Simulation summary

PBEsol on HSE06 geometries predicts that Ge on Si's site next to O on N's site in β-Si3N4 [P63/m] (charge 0, spin 1/2, on the N site with 3 Si at a mean 1.73 Å, about Cs symmetry, nucleus: N with 3 Si at 1.74 Å, 3.76 Å from the atom with the most spin) (remark: this charge is never the stable one) has a ¹⁴N Fermi contact hyperfine constant of 1.17 MHz, a ¹⁴N anisotropic hyperfine constant b (A∥ = a + 2b) of 0.69 MHz, a quadrupolar coupling constant CQ for nitrogen-14 of -2.22 MHz and a net spin within the atom's Voronoi cell of 0.021 electrons.